Simulation summary

1. intermetallic LaCuGa₂Al₄ (P4/mmm): optB86b-vdW average DOS within approximately ±0.2 eV of the Fermi level 0.266 states/eV per atom
2. intermetallic TiPdIn (Cmcm), keeping the HfPdIn lattice: r2SCAN+D3(BJ)-ATM average DOS within approximately ±0.2 eV of the Fermi level 0.550 states/eV per atom, spin polarization near E_F -12.66 %, largest single-site spin moment (m_max) 0.659 μ_B
3. VAg (P4/nmm), at 16 GPa: LDA average DOS within approximately ±0.2 eV of the Fermi level 0.924 states/eV per atom, Fermi velocity averaged over the Fermi surface 3.265 10⁵ m/s
4. CoNiGe₂Si₂ (R-3m): r2SCAN+rVV10 average DOS within approximately ±0.2 eV of the Fermi level 0.179 states/eV per atom
5. Hf₂PtH₂ (hafnium platinum hydride) (I4/mmm): OFR2 average DOS within approximately ±0.2 eV of the Fermi level 0.629 states/eV per atom
6. CdCo₂P₂ (cadmium cobalt phosphide) (I4/mmm), +1.5% biaxial strain parallel to (100): HSE06 average DOS within approximately ±0.2 eV of the Fermi level 0.287 states/eV per atom, strain energy 4.879 meV per atom, mean in-plane stress σ_∥ (positive = tensile) 3.975 GPa
7. MoOBr₂I₂ (C2/m), +0.75% biaxial strain parallel to (001): rVV10 average DOS within approximately ±0.2 eV of the Fermi level 0.326 states/eV per atom, strain energy 1.210 meV per atom, mean in-plane stress σ_∥ (positive = tensile) 0.953 GPa
8. La2CoRh2Ni (C2/m), +1.6% uniaxial strain along [010], other dimensions held: TM average DOS within approximately ±0.2 eV of the Fermi level 0.792 states/eV per atom
9. InB₃N₃As (R3m): r2SCAN average DOS within approximately ±0.2 eV of the Fermi level 0.075 states/eV per atom
10. Rh2In2Sn (P-3m1), -3% biaxial strain in the (0001) plane: HSEsol average DOS within approximately ±0.2 eV of the Fermi level 0.296 states/eV per atom, mean in-plane stress σ_∥ (positive = tensile) -7.944 GPa
11. NiCu3Ag2 (P-3m1), -1% uniaxial strain along [0001]: HSE06 average DOS within approximately ±0.2 eV of the Fermi level 0.329 states/eV per atom, strain energy 0.772 meV per atom, uniaxial normal stress (compression negative) -1.705 GPa
12. ordered Si₀.₅Ge₀.₁₂₅Sn₀.₃₇₅ (P2), uniaxial strain ε = +1.2% along [001]: SOGGA average DOS within approximately ±0.2 eV of the Fermi level 0.049 states/eV per atom, strain energy 0.795 meV per atom, uniaxial normal stress (compression negative) 0.886 GPa
13. intermetallic TaMo₈ (I4/mmm), under 3 GPa: PBEsol average DOS within approximately ±0.2 eV of the Fermi level 0.517 states/eV per atom
14. eta-AuSn4 (Ccce), -1.5% uniaxial strain along [100]: HSE06 average DOS within approximately ±0.2 eV of the Fermi level 0.373 states/eV per atom, uniaxial normal stress (compression negative) -0.786 GPa
15. Zn3Al2 (I4/mmm): LDA average DOS within approximately ±0.2 eV of the Fermi level 0.274 states/eV per atom
16. intermetallic TaAu (Pmmn): LDA average DOS within approximately ±0.2 eV of the Fermi level 0.478 states/eV per atom, Fermi velocity averaged over the Fermi surface 4.222 10⁵ m/s, Voigt–Reuss–Hill shear modulus 79.79 GPa, modulus of elasticity (Hill average) 214.6 GPa, ν_VRH 0.345, longitudinal sound velocity v_l (polycrystalline) 4.263 km/s
17. GaTe (gallium telluride) (R-3m), uniaxial strain ε = +0.75% along [11-20]: rVV10 average DOS within approximately ±0.2 eV of the Fermi level 0.040 states/eV per atom, strain energy 0.295 meV per atom, uniaxial normal stress (compression negative) 0.395 GPa
18. V₂AlC MAX phase (P6₃/mmc), -1% biaxial strain parallel to (11-20): PBEsol average DOS within approximately ±0.2 eV of the Fermi level 0.539 states/eV per atom, strain energy 3.067 meV per atom, mean in-plane stress σ_∥ (positive = tensile) -4.267 GPa
19. intermetallic LaYAuPd (F-43m): OFR2 average DOS within approximately ±0.2 eV of the Fermi level 0.761 states/eV per atom, Fermi velocity averaged over the Fermi surface 4.614 10⁵ m/s
20. Au2AgSn (Pm): HSEsol average DOS within approximately ±0.2 eV of the Fermi level 0.279 states/eV per atom, Fermi velocity averaged over the Fermi surface 10.40 10⁵ m/s
21. intermetallic LaPdCuZn (R3m), -1.2% biaxial strain parallel to (11-20): mBEEF average DOS within approximately ±0.2 eV of the Fermi level 0.553 states/eV per atom, Fermi velocity averaged over the Fermi surface 5.247 10⁵ m/s
22. BaPt₂As₂ (barium platinum arsenide) (I4/mmm): HSE06 average DOS within approximately ±0.2 eV of the Fermi level 0.381 states/eV per atom
23. Zn₂Cu₃Ge (zinc copper germanide) (R-3m), keeping the Mg₂Cu₃Ge lattice: PBEsol average DOS within approximately ±0.2 eV of the Fermi level 0.291 states/eV per atom, ħω_p (directional average) 6.201 eV, intraband plasma frequency ω_p (E ∥ ab) 6.081 eV, free-carrier plasma energy in the c direction 6.436 eV, ρ_0λ averaged over transport directions 11.99 10⁻¹⁶ Ω m², bulk resistivity × MFP, basal plane 12.66 10⁻¹⁶ Ω m²
24. Ni₅GeGa (P4/mmm): AM05 average DOS within approximately ±0.2 eV of the Fermi level 0.966 states/eV per atom